Calculated properties

monoclinic GaZn8Mg3 in Cm, B_i^0 defect, 36-atom host supercell, chemical potentials taken from the elemental phases
functional: LDA
remark: doubtful: it includes the strain energy of another functional's geometry
formation energy: 1.48 eV